DFT results

gaseous Mo(O)MeCl, name: chloro(methyl)oxomolybdenum | B2GP-PLYP-D3(BJ)//ωB97X-D3(BJ) (remark: the singlet is spin-contaminated, so the true gap is probably about twice this) | electronic energy of the singlet relative to the triplet 0.30 eV
gaseous ZrCpBr, name: bromo(cyclopentadienyl)zirconium | r2SCAN-D4//ωB97X-D3(BJ) (remark: the singlet is spin-contaminated, so the true gap is probably about twice this) | electronic energy of the singlet relative to the triplet 0.15 eV
gaseous NI2⁻, triplet, in loosely held pieces, anion of: nitrogen diiodide | B2GP-PLYP-D3(BJ)//ωB97X-D3(BJ) | electronic energy of the singlet relative to the triplet 0.16 eV
gaseous HO2⁺, triplet, cation of: hydroperoxyl radical | B2GP-PLYP-D3(BJ)//ωB97X-D3(BJ) (remark: the singlet is spin-contaminated, so the true gap may differ much) | electronic energy of the singlet relative to the triplet 0.27 eV
gaseous ZrCl(OH), name: chloro(hydroxo)zirconium | B2GP-PLYP-D3(BJ)//ωB97X-D3(BJ) (remark: the singlet is spin-contaminated, so the true gap may differ much; a ground state's spin is unsure) | electronic energy of the singlet relative to the triplet 0.12 eV
gaseous MoCp(OMe)2⁻, triplet, anion of: (cyclopentadienyl)dimethoxomolybdenum | B2GP-PLYP-D3(BJ)//ωB97X-D3(BJ) | electronic energy of the singlet relative to the triplet 0.05 eV
gaseous IrCl2Br2⁻, triplet, anion of: dibromodichloroiridium | ωB97M-V//ωB97X-D3(BJ) (remark: the singlet is spin-contaminated, so the true gap is probably about twice this) | electronic energy of the singlet relative to the triplet 0.29 eV
gaseous Mo(NtBu)Cl⁻, triplet, anion of: (tert-butylimido)chloromolybdenum | PBE0-D3(BJ)//ωB97X-D3(BJ) (remark: the singlet is spin-contaminated, so the true gap is probably about twice this) | electronic energy of the singlet relative to the triplet 0.29 eV
gaseous SeOCl⁻, triplet, anion of: chlorooxoselenium | r2SCAN-D4//ωB97X-D3(BJ) (remark: a ground state's spin is unsure) | electronic energy of the singlet relative to the triplet 0.15 eV
gaseous NbO(OMe), name: methoxooxoniobium | ωB97M-V//ωB97X-D3(BJ) (remark: the singlet is spin-contaminated, so the true gap is probably about twice this) | electronic energy of the singlet relative to the triplet 0.18 eV
gaseous SnEt⁻, triplet, anion of: ethyltin | PBE0-D3(BJ)//ωB97X-D3(BJ) (remark: the singlet is spin-contaminated, so the true gap is probably about twice this) | electronic energy of the singlet relative to the triplet 0.21 eV
gaseous MoCpBr2⁻, triplet, anion of: dibromo(cyclopentadienyl)molybdenum | B2GP-PLYP-D3(BJ)//ωB97X-D3(BJ) (remark: the singlet is spin-contaminated, so the true gap may differ much) | electronic energy of the singlet relative to the triplet 0.33 eV
gaseous VO⁻, triplet, anion of: vanadium monoxide | ωB97M-V//ωB97X-D3(BJ) (remark: the singlet is spin-contaminated, so the true gap is probably about twice this) | electronic energy of the singlet relative to the triplet 0.44 eV
gaseous SiH3OO⁺, triplet, cation of: silylperoxyl radical | PBE0-D3(BJ)//ωB97X-D3(BJ) (remark: the singlet is spin-contaminated, so the true gap is probably about twice this; the ion is at best metastable) | electronic energy of the singlet relative to the triplet 0.41 eV
gaseous ZrCl(OEt), name: chloro(ethoxo)zirconium | ωB97M-V//ωB97X-D3(BJ) (remark: the singlet is spin-contaminated, so the true gap may differ much; a ground state's spin is unsure) | electronic energy of the singlet relative to the triplet 0.02 eV
gaseous CrOBr2, name: dibromooxochromium | r2SCAN-D4//ωB97X-D3(BJ) (remark: the singlet is spin-contaminated, so the true gap is probably about twice this) | electronic energy of the singlet relative to the triplet 0.28 eV
gaseous ReOCl2⁺, triplet, cation of: dichlorooxorhenium | r2SCAN-D4//ωB97X-D3(BJ) (remark: the singlet is spin-contaminated, so the true gap may differ much; a ground state's spin is unsure) | electronic energy of the singlet relative to the triplet 0.02 eV
gaseous MoO(NH2)⁻, triplet, anion of: amidooxomolybdenum | B2GP-PLYP-D3(BJ)//ωB97X-D3(BJ) (remark: the singlet is spin-contaminated, so the true gap is probably about twice this; spin-contaminated) | electronic energy of the singlet relative to the triplet 0.23 eV
gaseous ReO2⁺, triplet, cation of: rhenium dioxide | B2GP-PLYP-D3(BJ)//ωB97X-D3(BJ) (remark: the singlet is spin-contaminated, so the true gap may differ much; a ground state's spin is unsure) | electronic energy of the singlet relative to the triplet 0.13 eV
gaseous TaHCl⁺, triplet, cation of: chlorohydridotantalum | ωB97M-V//ωB97X-D3(BJ) (remark: the singlet is spin-contaminated, so the true gap is probably about twice this) | electronic energy of the singlet relative to the triplet 0.21 eV
gaseous TaCl(OEt)⁻, triplet, anion of: chloro(ethoxo)tantalum | B2GP-PLYP-D3(BJ)//ωB97X-D3(BJ) (remark: the singlet is spin-contaminated, so the true gap is probably about twice this; a ground state's spin is unsure) | electronic energy of the singlet relative to the triplet 0.21 eV
gaseous NiH⁺, triplet, cation of: nickel monohydride | PBE0-D3(BJ)//ωB97X-D3(BJ) (remark: the singlet is spin-contaminated, so the true gap may differ much) | electronic energy of the singlet relative to the triplet 0.50 eV
gaseous PtOCl2, name: dichlorooxoplatinum | B2GP-PLYP-D3(BJ)//ωB97X-D3(BJ) (remark: the singlet is spin-contaminated, so the true gap may differ much; a ground state's spin is unsure) | electronic energy of the singlet relative to the triplet -0.18 eV
gaseous WI3⁺, triplet, cation of: tungsten triiodide | PBE0-D3(BJ)//ωB97X-D3(BJ) (remark: the singlet is spin-contaminated, so the true gap may differ much; a ground state's spin is unsure) | electronic energy of the singlet relative to the triplet 0.23 eV
gaseous RuEt⁻, triplet, anion of: ethylruthenium | B2GP-PLYP-D3(BJ)//ωB97X-D3(BJ) (remark: the singlet is spin-contaminated, so the true gap is probably about twice this) | electronic energy of the singlet relative to the triplet 0.38 eV
gaseous RuHCl2⁻, triplet, anion of: dichlorohydridoruthenium | r2SCAN-D4//ωB97X-D3(BJ) (remark: the singlet is spin-contaminated, so the true gap is probably about twice this) | electronic energy of the singlet relative to the triplet 0.32 eV
gaseous WSCl⁻, triplet, anion of: chlorosulfidotungsten | r2SCAN-D4//ωB97X-D3(BJ) (remark: the singlet is spin-contaminated, so the true gap is probably about twice this; a ground state's spin is unsure) | electronic energy of the singlet relative to the triplet -0.09 eV
gaseous RuClBr2⁺, triplet, cation of: dibromochlororuthenium | r2SCAN-D4//ωB97X-D3(BJ) (remark: the singlet is spin-contaminated, so the true gap is probably about twice this; a ground state's spin is unsure) | electronic energy of the singlet relative to the triplet 0.38 eV
gaseous ZrCpCl, name: chloro(cyclopentadienyl)zirconium | r2SCAN-D4//ωB97X-D3(BJ) (remark: the singlet is spin-contaminated, so the true gap is probably about twice this) | electronic energy of the singlet relative to the triplet 0.15 eV
gaseous Ni(OAc)⁺, triplet, cation of: (acetato)nickel | PBE0-D3(BJ)//ωB97X-D3(BJ) (remark: the singlet is spin-contaminated, so the true gap may differ much) | electronic energy of the singlet relative to the triplet 0.26 eV
gaseous Ni(O2CH)⁻, triplet, anion of: (formato)nickel | ωB97M-V//ωB97X-D3(BJ) (remark: the singlet is spin-contaminated, so the true gap is probably about twice this; a ground state's spin is unsure) | electronic energy of the singlet relative to the triplet 0.05 eV
gaseous C2H⁺, triplet, cation of: ethynyl radical | PBE0-D3(BJ)//ωB97X-D3(BJ) (remark: the singlet is spin-contaminated, so the true gap is probably about twice this) | electronic energy of the singlet relative to the triplet 0.50 eV